Calculations on an O atom (bonded to 2 In and 1 Ga; 2.76 Å from the defect) at interstitial H (charge -1; as a hydroxyl; nearest metals In at 2.5 Å, Ga at 2.7 Å, In at 2.8 Å, In at 2.8 Å and Ga at 2.9 Å) in amorphous In-Ga oxide (In:Ga = 2:1) with LAK on r2SCAN geometries (remark: such values missed their lab check; a learned potential made the glass; it may ionize in a larger cell; metals trap two of the electrons, and in HSE06 such forms are almost never as stable as charge +1; includes a lasting rearrangement of the glass) yield a quadrupole coupling C_Q of ¹⁷O of 3.67 MHz.

With LAK on r2SCAN geometries, we obtain for an O atom (bonded to 1 In and 2 Ga at 1.84 to 2.11 Å) in amorphous InGaO_x (In/Ga = 1/2) (undefected host, quenched structure no. 5) (remark: such values missed their lab check; a learned potential made the glass) a quadrupole coupling C_Q of ¹⁷O of 4.06 MHz.